crystal, space group, system, functional, remark, result
Ag1 Na1 O6 Rb2 Ti2, C2, -, r2SCAN+rVV10, doubtful, hole effective mass (harmonic mean over directions) 5.270 m_0
Cr2 S4 Ti1, C2/m, "ε_[001] = -2%, uniaxial", PBEsol, -, lattice parameter a 12.56 angstrom; b-axis lattice constant 3.384 angstrom; c 5.863 angstrom; ρ_calc 4.201 g/cm^3; mean nearest-neighbor separation 2.349 angstrom; min. S–1NN distance 2.321 angstrom